Simulation summary

formula	space group	method	remark	result
MnKO2	C2/m	r²SCAN+U+rVV10	-	maximum on-site magnetic moment 3.33 μB; magnetization 0.00 T; magnetic energy difference ΔE = E$_{other}$ − E$_{FM}$ (lowest-energy other order) -43.2 meV per magnetic atom
FeCoAs	No. 62	DFT-PBE	-	maximum on-site magnetic moment 1.98 μB; magnetization 0.67 T; magnitude of the spin polarization at the Fermi level 42 %; magnetic energy difference ΔE = E$_{other}$ − E$_{FM}$ (lowest-energy other order) 65.6 meV per magnetic atom
KBa$_{4}$PbGe$_{2}$	No. 140	DFT-r2SCAN	-	maximum on-site magnetic moment 0.08 μB; magnetization 0.04 T; magnitude of the spin polarization at the Fermi level 91 %; magnetic energy difference ΔE = E$_{other}$ − E$_{FM}$ (lowest-energy other order) 14 meV per magnetic atom
LaNbSi	No. 129	DFT-r2SCAN	-	maximum on-site magnetic moment 0.21 μB; magnetization 0.10 T; magnitude of the spin polarization at the Fermi level 41 %; magnetic energy difference ΔE = E$_{other}$ − E$_{FM}$ (lowest-energy other order) 4 meV per magnetic atom
SrPbCu$_{2}$O$_{4}$	No. 44	DFT-r2SCAN	-	maximum on-site magnetic moment 0.46 μB; magnetization 0.00 T; magnetic energy difference ΔE = E$_{other}$ − E$_{FM}$ (lowest-energy other order) -37 meV per magnetic atom
Gd$_{4}$Ag$_{15}$In$_{5}$	No. 156	DFT-r2SCAN	the magnetic order is undecided	maximum on-site magnetic moment 7.22 μB; magnetization 0.00 T; magnitude of the spin polarization at the Fermi level 0.0 %; magnetic energy difference ΔE = E$_{other}$ − E$_{FM}$ (lowest-energy other order) -1 meV per magnetic atom
Mn3Fe3BP2	P-62m	DFT-PBE	-	maximum on-site magnetic moment 2.53 μB; magnetization 1.46 T; magnitude of the spin polarization at the Fermi level 61 %; magnetic energy difference ΔE = E$_{other}$ − E$_{FM}$ (lowest-energy other order) 53 meV per magnetic atom
ScVNiAl	No. 216	DFT-PBE	-	maximum on-site magnetic moment 2.29 μB; magnetization 0.57 T; magnitude of the spin polarization at the Fermi level 64 %; magnetic energy difference ΔE = E$_{other}$ − E$_{FM}$ (lowest-energy other order) 76 meV per magnetic atom